DFT results

Compound	Symmetry	System	Method	Remark	Hole conductivity effective mass (directional harmonic mean) [mₑ]
tetragonal ordered Sn0.5Si0.5O2	#119	-	PBEsol	-	2.753
orthorhombic Te2Ta2O9	#43	-	PBE	doubtful	1.483
trigonal ordered CdS0.5Se0.5	#156	(11-20) biaxial strain, ε = +2.25%	PBE+D3(BJ)	-	0.309
monoclinic WCrO6	#11	(001) biaxial strain, ε = +3%	LDA	-	1.925